Simulation summary

| crystal | space group | case | method | remark | result |
|---|---|---|---|---|---|
| breaking of the Si-O bond in a cluster model of SiO2, SiF3-OSi(OH)3, on reaction with OH⁻ in the aqueous phase | - | with 3 extra explicit water molecules and 1 M etchant, via an associative route | r2SCAN-D4/SMD//B3LYP-D4 | this method missed its lab check; the vibrations don't confirm a saddle | Gibbs energy of activation for TS1 measured from the separated reactants (Si-O formation and H transfer, 25 °C) -21.7 kJ mol⁻¹ |
| aqueous conversion of [TiF(OH)3(H2O)2] (distorted octahedral, singlet) to [TiF(OH)3] (tetrahedral, singlet) | - | water gained or lost referenced to the liquid | ωB97M-V/SMD//B3LYP-D4 with no outer waters | not checked against measurements | standard Gibbs energy change at 25 °C -4.5 kJ mol⁻¹ |
| a-InGaZnO4 (6.9 OH/nm²) | - | C atom (in C10H14InO4; bonded to 3 H and C; one of 4 alike) of the adsorbed product of the step O-H* + In(acac)3 → O-In(acac)2* + Hacac, surface coverage 0.86 nm⁻² | PBEsol ΔSCF on r2SCAN+rVV10 geometries | its lab check passed, but had no case like this; one small patch, and a learned potential made the glass; the surface is metastable, as it has a lower form; the product may have lower forms | binding energy Eb of the carbon 1s level with respect to the vacuum level of the surface without adsorbates (calibrated to one measured line) 289.79 eV |
| CH2CH* dissociation to C2H2* + H* at the (111) surface of platinum | - | - | r2SCAN+rVV10//rev-vdW-DF2 | the same calculation in rev-vdW-DF2 missed its lab check | reaction barrier measured from the adsorbed reactant 0.69 eV |
| nitrogen substituting for oxygen in amorphous indium gallium zinc oxide (In:Ga:Zn = 1:1:2) | - | originally fourfold-coordinated O site, 1.98 Å to Zn, 2.11 Å to In, 2.13 Å to Zn, 2.21 Å to In, Fermi level at the bottom of the conduction band, ½N2 and ½O2 as references | DD-PBE0 | a learned potential made the glass; not checked against measurements, and a related check on crystals missed; one site in one model | E^f (q = +1) 5.90 eV; E^f (q = -1) 3.32 eV |
| cyclo[C(CH2CH3)CH2CH2CH2CH2]* → cyclo[C(CH2CH3)CH2CH2CH2CH]* + H* on Ni-terminated δ-Ni2Si(100) (axes b < a < c) | - | - | harmonic transition-state theory on optB88-vdW//rev-vdW-DF2 | the same calculation in rev-vdW-DF2 missed its lab check on barriers | log10 of the forward rate constant in s⁻¹ at 200 °C 12.9; log10 of the forward rate constant in s⁻¹ at 300 °C 12.9; log10 of the forward rate constant in s⁻¹ at 400 °C 13.0; common logarithm of the rate constant of the back reaction in s⁻¹ per site, at 300 °C and unit coverages 8.5 |
| nitrogen substituting for oxygen in amorphous indium gallium zinc oxide (In:Ga:Zn = 10:1:1) | - | in place of an O atom that had three In nearest neighbors at 2.01, 2.12 and 2.14 Å | HISS | a learned potential made the glass; not checked against measurements, and a related check on crystals missed; one site in one model | (+/−) thermodynamic transition level below the conduction band edge 0.84 eV; (+/−) thermodynamic transition level above the valence band edge 2.13 eV |
| amorphous In-Ga-Zn-O (In:Ga:Zn = 1:3:2) | - | O atom (bonded to 2 Ga and 1 Zn; 3.69 Å from the defect) at an O vacancy (charge 0; the missing O was bonded to 1 In, 1 Ga and 1 Zn; nearest metals Zn at 1.7 Å, In at 2.0 Å, Ga at 2.6 Å, Zn at 3.2 Å and Ga at 3.6 Å) | HSE06 on r2SCAN geometries | such values missed their lab check; a learned potential made the glass | electric quadrupole coupling constant C_Q of the O-17 nucleus 5.61 MHz |
| amorphous In-Ga-Zn-O (In:Ga:Zn = 2:2:1) | - | O atom (bonded to 1 In, 2 Ga and 1 Zn at 1.88 to 2.14 Å), defect-free quenched configuration #1 | HSE06 on r2SCAN geometries | such values missed their lab check; a learned potential made the glass | electric quadrupole coupling constant C_Q of the O-17 nucleus 1.96 MHz |
| porous organosilicate glass (SiCOH) with two methyl groups to three Si (modelled as Si27C18O45H54) | - | reaction Si-CH3 + H2O → Si-OH + CH4 of one molecule with one Si-CH3 bond, at one 1.84 Å bond picked as typical, with the attacked Si bonded to 3 O and 1 C, and the leaving C to 3 H and 1 Si at angles of 111°, 111° and 111° to the bond | transition-state theory on r2SCAN+rVV10 | not checked against measurements; the glass is a bond-switching model; may be several orders of magnitude too high; no tunnelling or back reaction | base-10 logarithm of the unimolecular rate constant in s⁻¹ for reaction of the pre-reactive complex at 25 °C -24.9; log10 per-bond rate (s⁻¹, equilibrated with 1 bar of gas, 25 °C) -25.4 |
| gas-phase reaction Ru(C2H5)Cp(CO) + Si(NH2)4 → RuH(NHSi(NH2)3)(C2H5)Cp(CO) | - | second reactant: a molecular model of an amino group; surface modeled: silicon nitride | transition-state theory with Eckart tunneling on PW6B95-D3(BJ)//ωB97X-D3(BJ) | not checked against measurements | log₁₀[k∞(100 °C)/(cm³ molec⁻¹ s⁻¹)] -28.2; log₁₀[k∞(200 °C)/(cm³ molec⁻¹ s⁻¹)] -25.6; log₁₀[k∞(300 °C)/(cm³ molec⁻¹ s⁻¹)] -23.8; log₁₀[k∞(400 °C)/(cm³ molec⁻¹ s⁻¹)] -22.5 |
| the aqueous conversion of [Zr(NH2O)(OH)3(H2O)2] (distorted pentagonal bipyramidal, singlet, ligand bound by 1 O on N and 1 amine N) to [Zr(NH2OH)(OH)4(H2O)] (octahedral, singlet, ligand bound by 1 O on N, protonated at amine N) | - | balanced by liquid water; ligand, in any protonation state: hydroxylamine | PBE0-D3(BJ)/SMD//B3LYP-D4 with no outer waters | not checked against measurements | standard Gibbs energy change at 25 °C -7.2 kJ mol⁻¹ |
| HF + SiH2Br(SiH3) → HBr + SiH2F(SiH3) (in water) | - | undissociated species, c = 1 mol/L, pure H2O as implicit solvent only | ωB97M-V/SMD//B3LYP-D4 | checked against only a few measurements; the continuum hydrates HF too weakly | change in Gibbs energy on reaction at 25 °C -20.3 kJ mol⁻¹; change in electronic energy on reaction -14.0 kJ mol⁻¹ |
| the reaction SiClCH3* → SiCH3* + Cl* on Ni(111) | - | - | harmonic transition-state theory on optB88-vdW//rev-vdW-DF2 | the same calculation in rev-vdW-DF2 missed its lab check on barriers | log10 of the forward rate constant in s⁻¹ at 200 °C 11.4; log10 of the forward rate constant in s⁻¹ at 300 °C 11.6; log10 of the forward rate constant in s⁻¹ at 400 °C 11.7; common logarithm of the rate constant of the back reaction in s⁻¹ per site, at 300 °C and unit coverages 7.9 |
| amorphous InZnO_x (In/Zn = 1/2) | - | O atom (bonded to 2 In and 2 Zn; 3.96 Å from the defect) at an O vacancy holding two H (charge 0; as two H on metals; the missing O was bonded to 4 In; nearest metals In at 2.3 Å, In at 2.6 Å, In at 2.6 Å, In at 2.8 Å and Zn at 3.0 Å) | HSE06 on r2SCAN geometries | such values missed their lab check; a learned potential made the glass | electric quadrupole coupling constant C_Q of the O-17 nucleus -2.49 MHz |
| cubic Mo | Im-3m, no. 229 | substitutional Mn | PBEsol + defect scattering theory | it's magnetic in only some functionals | Δρ0/c in the dilute limit 3.37 μΩ cm per at.% |